First-principles data

* NaLiTa2O6 (space group P4/mmm): r2SCAN meta-GGA volume 12 A^3/atom
* La$_{2}$MnSnO$_{6}$ (space group Fm-3m, cubic), pressure: 10 GPa: DFT (PBE) (remark: doubtful: the average over energy may be far from the value at the Fermi level itself, and can even change the other way) near-Fermi-level density of states (DOS, window half-width ≈ 0.2 eV) 0.433 states/eV per atom, electron spin polarization in an energy window around E$_{F}$ 18.10 %
* Mn$_{3}$SnAs (space group R-3m, rhombohedral): MACE-MPA-0 (machine-learned potential) (remark: not the ground state; doubtful: it relaxed to a cell whose proportions differ from the given one's by over 8%) E$_{form}$ 0.2 eV atom⁻¹
* Na (sodium) (space group Im-3m, cubic): r2SCAN meta-GGA calculated bandgap 0.0 eV [experiment: band gap 0 eV (bcc, a metal, no gap)]
* Mg$_{5}$ZnO$_{6}$ (space group P31m, trigonal), +1% biaxial strain parallel to (10-10): HSE06@PBE calculated minimum direct band gap 4.702 eV
* LiBS$_{2}$ (lithium metathioborate) (space group P3m1, trigonal), -2% axial strain in the [0001] direction: GW (G₀W₀@PBE) (remark: doubtful: the k-points may have missed a band edge, or a crossing of bands) calculated bandgap 2.0 eV
* GaBP2 (space group R3m): DFT (PBE) hole effective mass m$_{h}$* harmonically averaged over directions 0.265 m₀
* ordered In$_{0.5}$Ga$_{0.5}$SbN$_{2}$ (space group Pm, monoclinic): MACE-MPA-0 (machine-learned potential) (remark: without LO-TO splitting) highest phonon wavenumber at q = 0 (without LO–TO splitting) 599 cm⁻¹
* Ta$_{5}$TiC$_{3}$Si$_{3}$ (space group Cm, monoclinic), -2.25% biaxial strain parallel to (001): r2SCAN meta-GGA near-Fermi-level density of states (DOS, window half-width ≈ 0.4 eV) 0.378 states/eV per atom
* NbWO$_{4}$ (space group Pmn2$_{1}$, orthorhombic): DFT (PBE) near-Fermi-level density of states (DOS, window half-width ≈ 0.4 eV) 0.416 states/eV per atom
* BaPd$_{2}$SbBi (space group Pmm2, orthorhombic), +1.2% biaxial strain parallel to (001): WC near-Fermi-level density of states (DOS, window half-width ≈ 0.2 eV) 0.554 states/eV per atom
* ordered Pb$_{3}$SnSe$_{3.5}$Te$_{0.5}$ (space group Pm, monoclinic): PET-OMAD-S (machine-learned potential) compression modulus 47 GPa
* Cr$_{2}$NiO$_{3}$ (space group P-3m1, trigonal): PET-OMat-S (machine-learned potential) volume 10 A^3/atom
* Cu$_{2}$BiSb (space group P-6m2, hexagonal): r2SCAN meta-GGA near-Fermi-level density of states (DOS, window half-width ≈ 0.2 eV) 0.406 states/eV per atom, average Fermi velocity 7.891 10⁵ m/s
* BiSbSe3, sheet, +4.8% biaxial strain in its plane: DFT (PBEsol) strain energy per atom 32.86 meV per atom, avg. in-plane σ$_{2D}$ (tension > 0) 3.555 N/m
* Sr$_{3}$NiO$_{4}$F (space group I4/mcm, tetragonal): PBE+U length of lattice vector a 6.831 Å, lattice constant c 11.43 Å